* the reaction CH3* → CH2* + H* on Ru(10-11): harmonic transition-state theory on r²SCAN+rVV10//rev-vdW-DF2 (remark: the same calculation in rev-vdW-DF2 missed its lab check on barriers) log10 of the forward rate constant in s⁻¹ (200 °C) 9.4, log10 of the forward rate constant in s⁻¹ (300 °C) 10.0, log10 of the forward rate constant in s⁻¹ (400 °C) 10.5, log10 of the backward rate constant in s⁻¹ (300 °C, per site at unit coverages) 6.3
* bond scission of adsorbed CH2C that gives CHC* and H* on iridium (211): harmonic transition-state theory on RPBE//rev-vdW-DF2 log10 of the forward rate constant in s⁻¹ (200 °C) 8.9, log10 of the forward rate constant in s⁻¹ (300 °C) 9.6, log10 of the forward rate constant in s⁻¹ (400 °C) 10.1, log10 of the backward rate constant in s⁻¹ (300 °C, per site at unit coverages) 5.1
* the reaction COH* → CO* + H* on Si-terminated tetragonal WSi2(112): harmonic transition-state theory on rev-vdW-DF2 (remark: this method missed its lab check on barriers) log10 of the forward rate constant in s⁻¹ (200 °C) 6.9, log10 of the forward rate constant in s⁻¹ (300 °C) 7.9, log10 of the forward rate constant in s⁻¹ (400 °C) 8.7
* surface step CHCHCHCCCHO* + O* → CCHCHCCCHO* + OH* on the (211) face of rhodium: harmonic transition-state theory on optB88-vdW//rev-vdW-DF2 (remark: the same calculation in rev-vdW-DF2 missed its lab check on barriers) log10 of the forward rate constant in s⁻¹ (200 °C, per site at unit coverages) 0.5, log10 of the forward rate constant in s⁻¹ (300 °C, per site at unit coverages) 2.7, log10 of the forward rate constant in s⁻¹ (400 °C, per site at unit coverages) 4.2, log10 of the backward rate constant in s⁻¹ (300 °C, per site at unit coverages) -1.4